Calculated properties

| crystal | space group | system | method | remark | result |
|---|---|---|---|---|---|
| an O vacancy holding one H in amorphous In-Si oxide (In:Si = 14:1) | - | - | HSE06 (relaxed in HSE06) | a learned potential made the glass; not checked against measurements; only 6 of 12 sites gave a value | standard deviation among sites of the energy per H to fill the vacancy from gaseous H2, empty vacancy at q = 0, filled vacancy at q = +1, Fermi level at the conduction band edge 0.26 eV |
| adsorbate-free Cu (111) facet | - | In atom (bonded to 3 C, and to 3 Cu of the surface) of intact adsorbed InCp, surface concentration Γ = 1.14 nm⁻² | r²SCAN ΔSCF on r²SCAN+rVV10 geometries | its lab check passed, but had no case like this; its calibration, in a metal, may not carry over | In 3d5/2 core-level binding energy (CLBE, Fermi-level reference, aligned to one measured peak) 444.34 eV |
| tantalum(V) nitride | Cmcm, No. 63 | substitutional erbium on the tantalum site, Wyckoff position 4c, coordinated by 6 N at an average distance of 2.08 Å | r²SCAN with HSE06 band edges | a further charge may be stable | most positive thermodynamically stable charge state 3 e |
| clean Si(001) 2×1 | - | reaction H2S(g) → SH* + H* (dissociative adsorption) at facing atoms of two dimer rows (bare Si and bare Si), surface supercell of 2.36 nm² | rev-vdW-DF2//r²SCAN+rVV10 | r2SCAN+rVV10 missed its lab check on barriers; a state with two lone dangling bonds may have a lower, spin-polarized form | surface reaction barrier from the adsorbed reactant, E_act 0.18 eV; transition state energy with respect to the isolated reactants -0.75 eV; energy barrier of the reverse step 1.28 eV |
| ordered Mg0.75Cd0.25Te | P-43m, No. 215 | zinc at an interstitial site, ordered alloy | DD-RSH-CAM | a lower state may be missing; a further charge may be stable; this method missed its lab check | most positive thermodynamically stable charge state 2 e; lowest stable charge state q 0.00 e |
| hydroxylated monoclinic HfO2(-111), with 2.3 terminal OH and 2.3 bridging OH per nm² | - | C atom (bonded to 3 H and C; one of 8 alike) of intact adsorbed Hf(OiPr)4, coverage 0.57 per nm² | HSE06 ΔSCF on r²SCAN+rVV10 geometries | not checked against measurements | core-level C 1s binding-energy shift (relative to C bonded to 3 H and C in gaseous Hf(OiPr)4) -0.66 eV |
| wet-etch step in which H3PO4 in water breaks the Zr-O bond of the ZrO2 cluster model Zr(OH)3-OZr(OH)3 | - | 4 extra explicit H2O, [etchant] = 1 M, incoming ligand coordinates to the metal first | ωB97M-V/C-PCM//B3LYP-D4 | this method missed its lab check; the change with temperature is unreliable; a lower path may exist; the metal has fewer neighbors than in many solids, so may react far more easily than its film; the metal may hold too few waters; ωB97M-V's barriers on metals are below measured ones; forms with a further bridge, which can be much lower, were left out | log10(k_Eyring/s⁻¹) per bond at 80 °C with 1 mol/L etchant 0.1; log10(k_Eyring/s⁻¹) per bond at 160 °C with 1 mol/L etchant 2.4 |
| amorphous In-Ga-Zn oxide (In:Ga:Zn = 2:3:1) | - | O atom (bonded to 2 Ga and 1 Zn; 3.28 Å from the defect) at an O vacancy (charge 0; the missing O was bonded to 2 In and 1 Ga; nearest metals Ga at 1.5 Å, In at 1.7 Å, In at 2.5 Å, Ga at 2.8 Å and Zn at 3.1 Å) | LAK on r²SCAN geometries | such values missed their lab check; a learned potential made the glass | C_Q (e²qQ/h) of ¹⁷O 5.21 MHz |
| non-crystalline Ga-Zn oxide of metal composition Ga:Zn = 5:1 | - | Ga atom (bonded to 4 O; 2.95 Å from the defect) at interstitial H (charge -1; as H on metal; nearest metals Ga at 1.6 Å, Ga at 1.7 Å, Ga at 2.8 Å, Ga at 3.0 Å and Ga at 3.1 Å) | HSE06 on r²SCAN geometries | such values missed their lab check; a learned potential made the glass; usually not the lowest form at this charge; the sign means little, as η is near 1 | C_Q (e²qQ/h) of ⁷¹Ga -10.6 MHz |
| one Pt adatom on adsorbate-free wurtzite ZnO(10-10) | - | - | rev-vdW-DF2 | the same calculation in r2SCAN+rVV10 missed its lab check on metal adatoms; the adatom is metastable, as it's lower once it enters or rearranges the surface | energy change on adsorbing an isolated atom on the surface (negative if bound) -3.018 eV |
| lutetium-doped ZrO2 in the polar Pca2_1 phase, Lu on 6.25% of cation sites with compensating V_O on 1.56% of O sites | - | (111) thin film, +2% epitaxial strain, one Zr30Lu2O63 SQS supercell, lowest unconstrained path found for ferroelectric switching of 32 f.u. | HSE06 on r²SCAN+rVV10 geometries | not checked against measurements | polarization reversal barrier 9.7 meV per formula unit |
| polar o-Hf0.5Zr0.5O2 co-doped on the cation sublattice with Ca (3.12%) and Ta (6.25%) | - | stress-free, one Zr15Hf14Ta2CaO64 SQS, homogeneous ferroelectric reversal along the tetragonal-mediated path | HSE06 on r²SCAN+rVV10 geometries | not checked against measurements | polarization reversal barrier 52.2 meV per formula unit |
| tantalum metal | Im-3m, No. 229 | In randomly substituted for Ta, 3.0 defects per 100 lattice sites | LDA on PBEsol geometries | - | DOS at EF 1.1 states/(eV atom) |
| reaction Al(CH3)2Cl* → Al(CH3)Cl* + CH3* on Al-terminated γ-TiAl(110) precovered with 4.4 N(CH3)2 per nm² | - | A = 1.37 nm² | harmonic transition-state theory on optB88-vdW//rev-vdW-DF2 | the same calculation in rev-vdW-DF2 missed its lab check on clean surfaces' barriers; may be too fast, as any rise to the separated fragments isn't counted | log10 of the forward rate constant in s⁻¹ at 200 °C -3.7; log10 of the forward rate constant in s⁻¹ at 300 °C -1.4; log10 of the forward rate constant in s⁻¹ at 400 °C 0.2; log10 of the reactive sticking coefficient at 300 °C, neglecting site blocking by the layer -12.9 |
| gas-phase ion-pair formation e⁻ + SeCl(NMe2) → SeCl⁻ + NMe2⁺ (rearranged) + e⁻ | - | - | CCSD(T)//ωB97X-D3(BJ) | not checked against measurements | thermochemical threshold at 0 K 5.69 eV |
| (001) slab in vacuum with 6 cation layers cleaved from bulk θ-Al2O3 (space group C2/m) | - | Miller indices referred to a 11.8 × 2.9 × 5.6 Å cell, 2×1 surface cell, 3 HF adsorbed per 34 Å² cell on each surface | r²SCAN on r²SCAN+rVV10 geometries | not checked against measurements | binding energy per adsorbed HF relative to the pristine film (negative for favorable binding) -2.261 eV |
| rhombohedral perovskite LAO | - | phosphorus at an interstitial site, in the lowest-energy configuration along its migration path | DD-r²SCAN | rough, as the host's stress is far from linear; depends on the cell's size; a rival form or path lies close; not checked against measurements | ΔV_rel (q = -1, EF = EV) 30.2 Å3; relaxation volume ΔV_rel of the -1 charge state, Fermi energy at the conduction band edge 31.5 Å3 |
| the aqueous oxidation of the Si-H bond of Si(SiH3)2(OH)-H (a cluster model of silicon) by H2SO5 | - | 3 further explicit waters, etchant at 1 mol/L, its parts already together, multistep oxidation | LC-ωPBE-D3(BJ)/SMD//B3LYP-D4 | this method missed its lab check | ΔG(separated reactants → reactant complex) at 25 °C 15.0 kJ mol⁻¹; ΔG‡(TS1) relative to separated reactants (Si–O formation + 2 H transfers, 25 °C) 58.7 kJ mol⁻¹; free energy of the adduct intermediate relative to the isolated reactants at 25 °C 37.1 kJ mol⁻¹; Gibbs energy of TS II relative to the separated reactants, H–O bond formation, Si–H bond cleavage, O–O bond cleavage and 2 H transfers, 25 °C 132.4 kJ mol⁻¹; Gibbs free energy of the product complex relative to the separated reactants at 25 °C -434.4 kJ mol⁻¹ |
| zircon-type ZrSiO4 | - | substitutional nitrogen on the oxygen site adjacent to substitutional fluorine on the oxygen site, charge -1, spin 1/2, about Cs symmetry, nucleus: F with 1 Si at 1.67 Å and 2 Zr at 2.26 to 2.57 Å, part of the defect, 2.26 Å from the atom with the most spin | HSE06 | this charge is never the stable one; in a test radical the isotropic part was over 25% off the all-electron value | smallest-magnitude principal value of the ¹⁹F hyperfine tensor 20.7 MHz; ¹⁹F hyperfine A-tensor eigenvalue with the second-largest absolute value -26.0 MHz; ¹⁹F principal hyperfine coupling constant (largest in magnitude) -29.9 MHz; AFC^core(¹⁹F) -8.22 MHz |
| reaction Co(Me-amd)2* → Co(CH3NC(CH2)NCH3)(Me-amd)* + H* on Si-terminated CoSi2(111) precovered with 2.0 Me-amd per nm² | - | 1.49 nm² cell, Me-amd: N,N'-dimethylacetamidinate | harmonic transition-state theory on r²SCAN+rVV10//rev-vdW-DF2 | the same calculation in rev-vdW-DF2 missed its lab check on clean surfaces' barriers; the layer rearranges into a higher form than its reference, and a lower one may exist; may be too fast, as any rise to the separated fragments isn't counted; may be bound too weakly, as this method favours another spin | log10 of the forward rate constant in s⁻¹ at 200 °C 9.5; log10 of the forward rate constant in s⁻¹ at 300 °C 10.1; log10 of the forward rate constant in s⁻¹ at 400 °C 10.6; log10 of the reactive sticking coefficient at 300 °C, neglecting site blocking by the layer 0.0 |
| zinc-blende silicon carbide | - | substitutional magnesium on the silicon site, 3C polytype, charge -1, spin 1/2, about C3v symmetry, nucleus: Si with 4 C at 1.88 to 1.89 Å, 4.59 Å from the atom with the most spin, mean of 3 alike | r²SCAN on HSE06 geometries | the isotropic part lacks core polarization | ²⁹Si Fermi contact term -2.45 MHz; anisotropic ²⁹Si hyperfine constant b (A∥ = a + 2b) -1.30 MHz |
| cubic diamond (carbon) | - | substitutional sulfur atom adjacent to a substitutional aluminum atom, most favourable atomic arrangement for each defect charge | HSE06 | - | lowest eigenvalue of the elastic dipole tensor in charge state 0 (positive for lattice expansion) 36.0 eV; median of the three elastic dipole tensor eigenvalues for the defect with charge 0 (positive when the crystal tends to expand) 45.3 eV; highest principal component of the elastic dipole tensor, P_max (charge state 0, positive for expansion of the host) 76.6 eV |
| one additional N atom incorporated in an amorphous W64B20N16 matrix | - | single model, transition state limiting the easiest long-range path, neighbours B (1.41 Å), W (2.02 Å), W (2.06 Å), ZPE not included | RPBE on rescaled r²SCAN geometries | not checked against measurements; exchange with the host's own atoms wasn't searched, and may be easier; for H in metallic glasses such barriers are mostly above the measured ones; a learned potential made the glass | per-atom activation energy of the permeation coefficient with N2 gas as the reference state 1.57 eV |
| single copper adatom on the (111) surface of aluminum whose outermost layer is 25 at.% copper | - | - | r²SCAN+rVV10 | the added element's arrangement is assumed | shortest interatomic distance to Al at the top of the lowest hopping barrier 2.30 Å; adatom z coordinate at the saddle point of the easiest hop, with the clean surface's topmost atom at z = 0 1.52 Å; absolute Hirshfeld spin moment of the adatom at the saddle point of the easiest hop 0.00 Bohr magnetons |
| single-electron reduction [TiOCl2(H2O)3] → [TiCl2(OH)2(H2O)2]⁻ in aqueous solution | - | - | ωB97M-V/C-PCM//B3LYP-D4 with no outer waters and a literature proton hydration energy | the same calculation in ωB97M-V/SMD missed its lab check; a structure keeps a stray imaginary mode | standard half-cell reduction potential versus SHE 0.00 V |
| extra tin atom in amorphous hydrogenated silicon carbide (a-SiC:H) with H content of 42% | - | charge state q = +2, electron chemical potential at midgap, average over the cells' most stable sites | HSE06 on r²SCAN geometries | not checked against measurements; the glass is a bond-switching model | E_sol (ref. free Sn atom) 1.63 eV |
| grain-boundary diffusion of Pd along the (10-11)[1-210] symmetric tilt boundary of hcp Ru | - | - | RPBE | the same calculation in r2SCAN missed its lab check | migration energy of the Pd–vacancy pair on Ru sites along [1-210] 1.89 eV; migration energy of the Pd–vacancy pair on Ru sites along [10-1-2] 2.47 eV |
| non-crystalline In-Ga oxide of metal composition In:Ga = 1:2 | - | Ga atom (bonded to 4 O; 2.86 Å from the defect) at an O vacancy (charge +2; the missing O was bonded to 2 In and 1 Ga; nearest metals Ga at 2.1 Å, In at 2.2 Å, In at 2.4 Å, Ga at 2.9 Å and Ga at 3.4 Å) | r²SCAN | not checked against measurements; a learned potential made the glass; without the cell's charged background, about 0.2 eV higher per unit of positive charge; with the core hole its sign may differ | initial-state Ga 1s core-level binding energy shift relative to the Ga average in the defect-free film -0.10 eV; Ga 1s binding energy shift without final-state effects, relative to the same atom in the absence of the defect 0.11 eV |
| amorphous In-Ga-Zn oxide (In:Ga:Zn = 2:1:3) | - | O atom (bonded to 4 Zn at 1.95 to 2.05 Å), defect-free, quenched sample 7 | LAK on r²SCAN geometries | such values missed their lab check; a learned potential made the glass | C_Q (e²qQ/h) of ¹⁷O 2.06 MHz |
| bare Pt(111) | - | intact adsorbed HCOOH, coverage 0.94 per nm² | r²SCAN on r²SCAN+rVV10 geometries | - | work function (WF) of the surface with the adsorbed species 5.07 eV |
| bare θ-TaN(0001), Ta termination | - | ordered monolayer of the amine C10H6F17N (R-NH2 → RNH2*, R = 1H,1H,2H,2H-perfluorodecyl), molecular coverage 3.36 nm⁻², 1 per periodic cell | rev-vdW-DF2 | this kind of calculation missed its lab check; such tilts were far too large | cant angle of the chains from the surface normal 32 degrees |
| Mo(110), with half a layer of O in threefold hollows (2×1) | - | O atom (in C12H27HfO3; bonded to C and Hf; one of 3 alike) of reacted Hf(OtBu)4 (split into C12H27HfO3 (on O) and C4H9O (on Mo)), coverage 0.55 per nm² | r²SCAN ΔSCF on r²SCAN+rVV10 geometries | its lab check passed, but had no case like this; other products may be lower | O 1s core-level binding energy (CLBE, Fermi-level reference, aligned to one measured peak) 530.85 eV |